Calculated properties

AgMgGaTe3 (space group C2221), neutral Ag vacancy
functional: r2SCAN
net moment change per monovacancy (ΔM_vac): 0.00 Bohr magnetons